According to HSE06, a Ge dangling bond (backed by three Ge) near the interface of GeO2 on Ge(111) (1.0 Å into the Ge from interface 1, total charge 0, reaction: Ge• + H2 → Ge-H + H) (remark: one path at one site in one model; the released atom ends up bonded, not free; may include a change elsewhere in the stack; the reactants have a lower arrangement; not checked against measurements) has a formation energy of the initial state from the neutral dangling bond and gas-phase H2 of 0.45 eV.